Simulation summary

21R-carborundum (R3m), native Si interstitial, under the most favorable growth conditions for the defect | r²SCAN with HSE06 band edges (remark: further charges may be stable) | formation energy in the +4 charge state with the Fermi level at the valence band maximum: 2.45 eV | formation energy in the +3 charge state with the Fermi level at the valence band maximum: 3.94 eV | formation energy in the +2 charge state with the Fermi level at the valence band maximum: 4.92 eV | formation energy in the +1 charge state with the Fermi level at the valence band maximum: 7.35 eV | formation energy in the 0 charge state with the Fermi level at the valence band maximum: 9.75 eV
ordered Cd0.5Zn0.5Te (P3m1), Li substitutional on Cd | HSE06 | acceptor ionization energy (0/-): 0.08 eV | transition level ε(0/-) measured down from the CBM: 1.61 eV
Co2IPr2 (P63/mmc), (10-10) face, terminated by a half layer of Pr over Co2I | r²SCAN+rVV10 | half the trace of the surface stress tensor (tensile positive): 0.5 N/m
K3Zn2F7 (I4/mmm), (100) surface, ending in K3Zn2F7 over K3Zn2F7 | r2SCAN | perpendicular relaxation of the outermost zinc atoms away from the slab's central plane: -0.04 Å | perpendicular relaxation of the outermost potassium atoms away from the slab's central plane: -0.17 Å
Ba4InIrO8 (Cmmm), (041) surface, ending in BaO over 2 O, from the bulk band edges | r2SCAN | ionization energy: 2.99 eV
anatase (titanium(IV) oxide), F substitutional on O complexed with a Mg substitutional on Ti | HSE06 | total magnetisation (charge state -1): 0 μB
CdF7RbZr (Cmcm), (010) face, terminated by a half layer of Rb over F | r2SCAN | energy of occupied surface states above the valence band maximum: 0.11 eV | depth of empty surface states below the conduction band minimum: 0.44 eV | half the trace of the surface stress tensor (tensile positive): 0.6 N/m
SrCrO4 (P21/c), (011) surface, ending in O over O and Sr, from the bulk band edges | r2SCAN | ionization energy: 7.55 eV
beta-Si3N4 (P63/m), Hf on Si's site next to P on Si's site | HSE06 (remark: some electrons of Hf_Si–P_Si(-5) may be the host's own; Hf_Si–P_Si(-5) may not be converged) | transition level ε(3-/5-) measured from the VBM: 5.34 eV | transition level ε(3-/5-) measured down from the CBM: 0.43 eV
BaCu2O2 (I41/amd), F substitutional on O | r²SCAN with HSE06 band edges | zero-phonon transition energy for hole capture by the q = 0 defect: 1.70 eV | Franck–Condon shift for hole capture at charge 0: 0.68 eV | mean energy of the phonons coupled to hole capture by a centre of charge 0: 25 meV | Huang–Rhys factor (lower bound) for hole capture in the 0 charge state: 26.9 | classical barrier ΔEb for non-radiative hole capture in the 0 charge state: 0.38 eV | photoluminescence peak energy for radiative recombination of a valence-band hole with the defect in charge state 0: 1.02 eV
orthorhombic MnCoSi (Pnma), dilute B solute on Si's site | r2SCAN (remark: with a chemical potential of -0.52 eV for the replaced atom) | dissolution energy from the elemental solute: 0.31 eV
Cu2ZnSn0.375Ge0.625S4 (Pmn21), chemically disordered alloy | r2SCAN | mean nearest-neighbour Sn–S distance: 2.42 Å | mean nearest-neighbour Ge–S distance: 2.26 Å